TiNb2Mo (Immm) by DFT (r2SCAN) => cell parameter a 3.241 Å, b-axis length 4.597 Å, lattice parameter c 9.155 Å, calculated density 8.026 g/cm^3, mean nearest-neighbour distance 2.733 Å
A15 Cr3Ir, under 10 GPa by DFT (r2SCAN) => cell parameter a 4.558 Å, calculated density 12.21 g/cm^3, mean nearest-neighbour distance 2.346 Å, shortest center-to-vertex distance in the Ir coordination polyhedron 2.548 Å, longest center-to-vertex distance in the Ir coordination polyhedron 2.548 Å, ΔV/V -3.019 % [measured: Cr3Ir (A15, Pm-3n) at ambient pressure: a = 4.668 Å]
Cd2Be4Se3Te3 (P3m1), (0001) in-plane biaxial strain of +2.4% by hybrid DFT (HSE06) => cell parameter a 4.112 Å, lattice parameter c 19.93 Å, calculated density 5.011 g/cm^3, mean nearest-neighbour distance 2.397 Å, shortest center-to-vertex distance in the Cd coordination polyhedron 2.610 Å, longest center-to-vertex distance in the Cd coordination polyhedron 2.781 Å
PtGe3Ni2Si3 (Amm2), under 16 GPa by DFT (r2SCAN) => cell parameter a 3.606 Å, b-axis length 10.28 Å, lattice parameter c 6.452 Å, calculated density 8.537 g/cm^3, mean nearest-neighbour distance 2.395 Å, shortest center-to-vertex distance in the Ni coordination polyhedron 2.338 Å
Fr4K2ICl5 (P-3m1) by hybrid DFT (HSE06) => cell parameter a 4.959 Å, lattice parameter c 24.55 Å, calculated density 4.048 g/cm^3, mean nearest-neighbour distance 3.481 Å, shortest center-to-vertex distance in the Fr coordination polyhedron 3.567 Å, longest center-to-vertex distance in the Fr coordination polyhedron 3.568 Å
In2Ga3Al3As8 (P3m1), P3m1 order with 20% unlike pairs by hybrid DFT (HSE06) => cell parameter a 4.077 Å, lattice parameter c 26.89 Å, calculated density 4.799 g/cm^3, mean nearest-neighbour distance 2.481 Å
Sc4Mn4PbSi3 (I4mm), spins ferromagnetic by DFT (PBEsol) => cell parameter a 5.425 Å, lattice parameter c 13.51 Å, calculated density 5.775 g/cm^3, mean nearest-neighbour distance 2.559 Å
Pt5SnSb (P4/mmm), at 3 GPa by DFT (r2SCAN) => cell parameter a 3.989 Å, lattice parameter c 7.643 Å, calculated density 16.60 g/cm^3, mean nearest-neighbour distance 2.721 Å, shortest center-to-vertex distance in the Sn coordination polyhedron 2.821 Å, longest center-to-vertex distance in the Sn coordination polyhedron 2.846 Å
In3GaSb4 (R-3m) by DFT (r2SCAN) => cell parameter a 4.262 Å, lattice parameter c 41.29 Å, calculated density 6.911 g/cm^3, mean nearest-neighbour distance 2.976 Å
In4Ga2N5As (P3m1) by r²SCAN+rVV10 => cell parameter a 3.343 Å, lattice parameter c 19.72 Å, calculated density 6.471 g/cm^3, mean nearest-neighbour distance 2.093 Å
body-centered cubic Al, under 2.5 GPa by DFT (r2SCAN) => cell parameter a 3.154 Å, calculated density 2.856 g/cm^3, mean nearest-neighbour distance 2.732 Å, shortest center-to-vertex distance in the Al coordination polyhedron 2.732 Å, longest center-to-vertex distance in the Al coordination polyhedron 2.732 Å, ΔV/V -2.822 % [measured: Al (Fm-3m) at ambient pressure: density 2.699 g/cm³ (99.996% Al)]
Ag2ZnSiSe2Te2 (C2), -1% uniaxial strain along [100] by DFT (r2SCAN) => cell parameter a 13.79 Å, b-axis length 5.857 Å, lattice parameter c 5.797 Å, calculated density 5.594 g/cm^3, mean nearest-neighbour distance 2.473 Å, shortest center-to-vertex distance in the Ag coordination polyhedron 2.643 Å
As2SeSBr2 (Pm) by HSE06+D3 => cell parameter a 6.419 Å, b-axis length 3.745 Å, lattice parameter c 6.677 Å, calculated density 4.353 g/cm^3, mean nearest-neighbour distance 2.499 Å, lattice parameter β (conventional cell) 90.93 degrees
Li3AsSSe3 (Cm), ordering with Cm symmetry, 50% of pairs unlike by DFT (r2SCAN) => cell parameter a 8.295 Å, b-axis length 8.298 Å, lattice parameter c 6.694 Å, calculated density 3.307 g/cm^3, mean nearest-neighbour distance 2.336 Å
Sn2Pt3S5Se5 (P3m1) by r²SCAN+D3(BJ) => cell parameter a 3.675 Å, lattice parameter c 27.98 Å, calculated density 6.989 g/cm^3, mean nearest-neighbour distance 2.517 Å, shortest center-to-vertex distance in the S coordination polyhedron 2.428 Å, longest center-to-vertex distance in the S coordination polyhedron 2.583 Å
Li2Ta2SeTe3 (P3m1) by hybrid DFT (HSE06) => cell parameter a 3.659 Å, lattice parameter c 14.54 Å, calculated density 8.246 g/cm^3, mean nearest-neighbour distance 2.737 Å, shortest center-to-vertex distance in the Ta coordination polyhedron 2.643 Å, longest center-to-vertex distance in the Ta coordination polyhedron 2.776 Å